Simulation summary

## aqueous equilibrium [Cu(C10H13N2O8)(H2O)]²⁻ ⇌ [Cu(C10H12N2O8)(H2O)]³⁻ + H⁺, ligand, in any protonation state: ethylenediaminetetraacetate
PBE0-D3(BJ)/SMD//B3LYP-D4 with 12 explicit outer waters results
remark: the same calculation in ωB97M-V/SMD missed its lab check; the method's mean absolute error on like measurements is 2.2 log units
pKa at 25 °C: 7.8

## reaction [Pt(NO$_3$)(H$_2$O)$_3$]⁺(aq) ⇌ [Pt(NO$_3$)(OH)(H$_2$O)$_2$](aq) + H⁺(aq), ligand, in any protonation state: nitrate
r²SCAN-D4/SMD//B3LYP-D4 with no outer waters and a literature proton hydration energy results
remark: the same calculation in ωB97M-V/SMD missed its lab check; the method's mean absolute error on like measurements is 4.0 log units
pKa at 25 °C: -1.2

## deprotonation of [FeCl$_3$(H$_2$O)$_3$] in water to give [FeCl$_3$(OH)(H$_2$O)]⁻, H$_2$O and H⁺
ωB97M-V/SMD//B3LYP-D4 with no outer waters and a literature proton hydration energy results
remark: this method missed its lab check; the method's mean absolute error on like measurements is 4.1 log units
pKa at 25 °C: 0.7
standard Gibbs energy of reaction at 25 °C: 3.9 kJ/mol

## reaction [Pt(HSO$_4$)(H$_2$O)$_3$]⁺(aq) ⇌ [Pt(SO$_4$)(H$_2$O)$_3$](aq) + H⁺(aq), ligand, in any protonation state: sulfate
ωB97M-V/SMD//B3LYP-D4 with 12 explicit outer waters results
remark: this method missed its lab check; the method's mean absolute error on like measurements is 1.6 log units
pKa at 25 °C: -4.8
standard Gibbs energy of reaction at 25 °C: -27.4 kJ/mol

## [Ce(C$_2$O$_4$)(H$_2$O)$_7$]⁺(aq) ⇌ [Ce(C$_2$O$_4$)(OH)(H$_2$O)$_4$](aq) + 2 H$_2$O + H⁺(aq), ligand, in any protonation state: oxalate
r²SCAN-D4/SMD//B3LYP-D4 with 12 explicit outer waters results
remark: the same calculation in ωB97M-V/SMD missed its lab check; the method's mean absolute error on like measurements is 2.6 log units; Ce's f orbital was held fixed, which can move it by several kJ/mol
pKa at 25 °C: 6.6

## ionization of [Hf(C$_2$H$_3$O$_2$)$_2$(OH)$_2$(H$_2$O)$_2$] in water to its conjugate base [Hf(C$_2$H$_3$O$_2$)$_2$(OH)$_3$(H$_2$O)]⁻ and H⁺, ligand, in any protonation state: acetate
PBE0-D3(BJ)/SMD//B3LYP-D4 with 12 explicit outer waters results
remark: the same calculation in ωB97M-V/SMD missed its lab check; the method's mean absolute error on like measurements is 2.2 log units
pKa at 25 °C: 4.5

## aqueous reaction [Ba(C$_5$H$_7$O$_2$)(H$_2$O)$_7$]+ + H$_2$O ⇄ [Ba(C$_5$H$_7$O$_2$)(OH)(H$_2$O)$_7$] + H+, ligand, in any protonation state: acetylacetonate
PBE0-D3(BJ)/SMD//B3LYP-D4 with no outer waters and a literature proton hydration energy results
remark: the same calculation in ωB97M-V/SMD missed its lab check; the method's mean absolute error on like measurements is 4.1 log units
pKa at 25 °C: 16.9